## CaPd2Ga [P63/mmc]
r2SCAN results
crystal density: 6.95 g/cm3
decomposition energy (negative if stable): 52 meV per atom
cohesive energy (E_coh): 4.04 eV/atom
total DOS at the Fermi energy: 0.39 per eV per atom

## S1 Si2 Th3(105) slab [Immm]
r2SCAN results
surface energy γ: 1.11 J/m2

## hafnium carbide Hf6C [P-31m], (2-1-11) face
r2SCAN results
surface energy γ: 2.01 J/m2

## zinc beryllium telluride ZnBe2Te3 [Cc]
Boltzmann equation in the hybrid HSE06 results
off-diagonal share of the lattice thermal conductivity at 300 K in an HSE06 BTE calculation: 0.56 %
ratio of the largest to the smallest principal lattice thermal conductivity at 300 K calculated with the HSE06 hybrid functional: 1.13
HSE06 lattice thermal conductivity along the least conductive direction at 300 K: 16.89 W m⁻¹ K⁻¹
average frequency-normalised phonon broadening at 300 K at the HSE06 level: 0.5 %
average κL at 300 K (HSE06, BTE): 18.12 W m⁻¹ K⁻¹

## Pb(OH)I [Pnma]
r2SCAN results
bulk modulus B: 25 GPa

## manganese chromium oxide Mn3Cr3O8 [C2/m]
r2SCAN+U with the gap of HSE06, with independent particles results
imaginary part of the film's refractive index at 365 nm: 0.08
real part of the film's complex refractive index at 365 nm: 2.28

## Sb1 Si1 Te3 [R-3], gap: HSE06, wavelength: 589, thickness: 500
an independent-particle absorption spectrum with spin-orbit coupling (r2SCAN, with HSE06's shift) results
calculated absorption onset relative to the band gap with spin–orbit coupling: 0.17 eV
index of refraction at λ = 589 nm with spin–orbit interaction: 4.36
double refraction at a wavelength of 589 nm with spin-orbit effects included: 0.118

## alpha-quartz-type GaAsO4 [P3121]
r2SCANh results
magnetic moment: 0.00 μ_B/atom

## scandium iron carbide ScFeC2 [P4/nmm]
r2SCAN results
ΔEf: -0.29 eV/atom

## Ir-Cu compound Ir3Cu [Pm-3m], (111) face
r2SCAN results
work function Φ: 5.36 eV

## cubic Laves phase CaNi2
r2SCAN results
crystal density: 5.80 g/cm3
decomposition energy (negative if stable): -4 meV per atom
cohesive energy (E_coh): 3.92 eV/atom
total DOS at the Fermi energy: 0.74 per eV per atom

## silver mercury aluminum telluride AgHg2AlTe4 [I-42m]
HSE06 results
calculated VBM–CBM gap: 0.92 eV